Simulation summary

We ran r2SCAN on a free-standing 1.09 nm thick (110) film of Ir (space group Fm-3m) (8 atomic layers, with 9.5 H atoms/nm² adsorbed in an ordered layer on the top face, 300 K, current along [001]) (remark: not checked against measurements; for the clean film: a lower magnetic state may have been missed; for the clean film: magnetic here, unlike the bulk, perhaps spuriously; for the clean film: functionals differ widely on its moments) and found that its G_bal/G_bal,clean along the same crystal direction is 0.847.

When the aqueous cleavage of the Si-N bond of Si(OPO(OH)2)(OH)2-NHSiH3 (a cluster model of nitride in phosphoric acid) by water (helped by H3PO4) (3 extra explicit H2O, [etchant] = 1 M, associative pathway) is calculated with LC-ωPBE-D3(BJ)/SMD//B3LYP-D4 (remark: this method missed its lab check), the G(reactant complex) − G(separated reactants) at 25 °C is -7.8 kJ mol⁻¹, the activation free energy from the separated reactants to the first transition state (Si–O bond formation) at 25 °C is 13.1 kJ mol⁻¹, the Gibbs energy change from the separated reactants to the first intermediate (adduct) at 25 °C is -8.4 kJ mol⁻¹, the free energy of intermediate 2 (an adduct) with respect to the isolated reactants at 25 °C is -13.3 kJ mol⁻¹, the relative Gibbs energy of TS3 (Si-N scission, 25 °C, separated reactants = 0) is 0.3 kJ mol⁻¹ and the G_rel of the product complex (25 °C, reference: infinitely separated reactants) is -70.0 kJ mol⁻¹.

We ran transition-state theory on PBEsol with r2SCAN+rVV10's prefactor on one Mo atom adsorbed on the Ru(0001) slab with an applied equibiaxial tensile strain of 3% (remark: not checked against measurements) and found that its Γ_hop per path in the easiest direction at 25 °C is 2400 s⁻¹, its Γ_hop per path in the easiest direction at 100 °C is 160000 s⁻¹, its Γ_hop per path in the easiest direction at 250 °C is 1.9e+07 s⁻¹ and its Γ_hop per path in the easiest direction at 400 °C is 2.6e+08 s⁻¹.

When the reaction SbOCl(g) + e⁻ → SbCl⁺(g) + O(g) + 2e⁻ is calculated with CCSD(T)//ωB97X-D3(BJ) (remark: not checked against measurements), the 0 K thermochemical threshold energy is 12.93 eV.